First-principles data

## Mo3SnS6Se2 [No. 156], V_S (q = 0) (site 6 of 6), 36-atom host supercell
HSE06 results
D(E) averaged from about 0.4 eV below to about 0.4 eV above EF: 0.065 states/eV per atom

## ordered TiIrSi0.5Ge0.5 [No. 187]
LDA results
D(E) averaged from about 0.4 eV below to about 0.4 eV above EF: 0.645 states/eV per atom

## NbNi7 [No. 187], Nb_Ni (q = 0) (site 3 of 3), 24-atom host supercell
HSE06 results
remark: doubtful: the average over energy may be far from the value at the Fermi level itself, and can even change the other way
D(E) averaged from about 0.4 eV below to about 0.4 eV above EF: 0.539 states/eV per atom

## Ti3Hf2C2N3 [R-3m], neutral C vacancy, 40-atom cell
r2SCAN+SOC results
D(E) averaged from about 0.4 eV below to about 0.4 eV above EF: 0.331 states/eV per atom

## ordered Hf0.5Ti4.5Ge3 [No. 149], As_Ge, 1 out of 12
r2SCAN+SOC results
D(E) averaged from about 0.4 eV below to about 0.4 eV above EF: 0.696 states/eV per atom

## Zr2CoNi2PdGe3 [No. 38]
MGGAC results
D(E) averaged from about 0.4 eV below to about 0.4 eV above EF: 0.612 states/eV per atom

## LaYPt2 [Amm2], Zr substituting for La, 1 in 6
HSE06 results
D(E) averaged from about 0.4 eV below to about 0.4 eV above EF: 0.553 states/eV per atom

## Ba4FeBi3O12 [No. 229]
r2SCAN results
remark: doubtful
D(E) averaged from about 0.4 eV below to about 0.4 eV above EF: 0.106 states/eV per atom
near-EF spin polarization: -24.69 %

## Ti3Pt [Pm-3n], Y substituting for Pt, 1 in 8
SOGGA results
D(E) averaged from about 0.4 eV below to about 0.4 eV above EF: 1.180 states/eV per atom

## YbNi4Cd [No. 216], Cu_Ni, 1 out of 16
PBEsol results
remark: doubtful
D(E) averaged from about 0.4 eV below to about 0.4 eV above EF: 2.854 states/eV per atom
near-EF spin polarization: -17.70 %
total magnetic moment per cell: 1.953 μ_B

## Pa3P4 [I-43d], As substituting for P, 1 in 16
HSE06 results
D(E) averaged from about 0.4 eV below to about 0.4 eV above EF: 0.780 states/eV per atom

## Rh2CoAl4 [No. 123], V_Al (q = 0), 28-atom host supercell
LDA results
D(E) averaged from about 0.4 eV below to about 0.4 eV above EF: 0.420 states/eV per atom